Formula	Space group	Theory	Remark	Highest phonon wavenumber at q = 0 (without LO–TO splitting) [1/cm]
BaRh2P2	I4/mmm, tetragonal	r²SCAN	without LO-TO splitting	376
Li4Ca2MgSi2N6	C2/m, monoclinic	r²SCAN	without LO-TO splitting	839
Sb2TeSe2	R3m, rhombohedral	r2SCAN+rVV10	without LO-TO splitting	195
BiZnO3	R3	r²SCAN	without LO-TO splitting	579
Ca2Cu(PO4)2	C2/m	r²SCAN	without LO-TO splitting	1129
Sr8N4S	F-43m, cubic	r2SCAN+rVV10	without LO-TO splitting	427
YCu2ScTe4	P2/m, monoclinic	r2SCAN+rVV10	without LO-TO splitting	226
tungsten dioxydifluoride (WO2F2)	Cmcm, orthorhombic	r2SCAN+rVV10	without LO-TO splitting	834